Simulation summary

PET-OMat-S (machine-learned potential) gives L12-ordered Fe₃Au a speed of sound (longitudinal, polycrystalline) of 3.990 km/s, an aggregate shear-wave velocity V_S of 1.859 km/s and a Debye temperature from elastic constants of 262.4 K.
rev-vdW-DF2 gives ordered GeS₀.₁₂₅Se₀.₈₇₅ [No. 6] (uniaxial strain ∥ [010]: -1.2%) a distance from selenium to the furthest atom in its first coordination sphere of 2.606 Å and a mean transverse normal strain of 0.522 %.
r2SCAN predicts that Ag3As [Pmm2] (+2% biaxial strain in the (001) plane) has a volume of 18 Å³ per atom.
PET-OMAD-S (machine-learned potential) gives Pt₅Pd₃Si₈ [No. 6] (remark: without LO-TO splitting) a highest optical phonon frequency at Γ of 402 cm⁻¹.
PBE gives PrCo₄B₄ [No. 86] a volume of 11 Å³ per atom.
PBEsol predicts that tetragonal MoO₂ has a net magnetization of 0.6 Bohr magnetons per atom.
PBEsol predicts that TiV₃O₈ [No. 10] (P = 15 GPa) has a density of states within about 0.4 eV of the Fermi energy of 0.461 states/eV per atom, a spin polarization near the Fermi level of 68.80 % and a largest on-site spin moment of 1.074 μ_B.
RPBE predicts that MgCoTi2O6 [R3] (+1.2% uniaxial strain along [1-100]) has a net magnetization of 0.3 Bohr magnetons per atom.
PBEsol gives fluorite-type PtAl2 [Fm-3m] a bulk elastic modulus of 140 GPa.
PET-OMat-S (machine-learned potential) gives ordered InGa₀.₅Al₀.₅S₃ [No. 187] (P = 2 GPa) a volume of 21 Å³ per atom.
PBE+D3(BJ) gives Ga₂STe₂ [No. 160] a mass density of 5.993 g cm⁻³, an average nearest-neighbour interatomic distance of 2.634 Å, a unit-cell parameter a of 3.802 Å, a c-axis lattice parameter of 28.33 Å and a Ga-site bond distance averaged over the first neighbor shell of 2.675 Å.
PBE gives ordered Sn₀.₁Ge₀.₇Si₀.₂ [No. 160] (under biaxial strain of +2.25% in the (0001) plane) a volume of 25 Å³ per atom.
PBEsol gives MoIn₄ [No. 71] (P = 2 GPa) a volume of 23 Å³ per atom.
optB88-vdW predicts that CaCu5-type YCu₅ (under biaxial strain of -1% in the (0001) plane) has a calculated VBM–CBM gap of 0.0 eV.
CHGNet 0.3.0 (machine-learned potential) predicts that SrCoCO₂ [No. 123] (remark: without LO-TO splitting) has a highest optical phonon frequency at Γ of 226 cm⁻¹.
LDA predicts that TiSi [No. 65] (under biaxial strain of +2% in the (001) plane) has a volume of 14 Å³ per atom.
r2SCAN gives ordered AlAs₀.₅Sb₀.₅ [No. 115] a directionally averaged hole effective mass (harmonic mean) of 0.219 m_e, a G_VRH of 37.86 GPa, a Hill-averaged Young's modulus of 94.99 GPa, a C11 of 122.1 GPa and a C12 of 24.43 GPa.
PET-MAD-S 1.6 (machine-learned potential) predicts that ZnSnN₂ [No. 160] (remark: without LO-TO splitting) has a highest optical phonon frequency at Γ of 659 cm⁻¹.
LDA predicts that Pb₂TiSnO₆ [No. 107] (under biaxial strain of +1.6% in the (001) plane) has an electron effective mass of 0.30 m_e.
PBEsol predicts that Zr₄CAs₄ [No. 139] (under biaxial strain of +4.5% in the (001) plane) has an out-of-plane strain ε_⊥ for the (001) orientation of -5.613 %.
MACE-MPA-0 (machine-learned potential) predicts that ordered Ga₀.₅Al₁.₅O₃ [No. 146] (shear strain of +1.5% between the [112̄0] and [11̄00] directions) has an E(ε) − E(0) of 0.840 meV per atom and a shear component of the stress tensor of 1.987 GPa.
r2SCAN gives NiAgAl₂ [No. 160] a density of states within about 0.2 eV of the Fermi energy of 0.449 states/eV per atom and an average band velocity magnitude at E_F of 5.620 10⁵ m/s.
PBE0 predicts that ZrSiO₄ [No. 216] has a calculated smallest direct gap of 7.265 eV.
PET-MAD-S 1.6 (machine-learned potential) gives LaIrGe3 [I4mm] a volume of 20 Å³ per atom.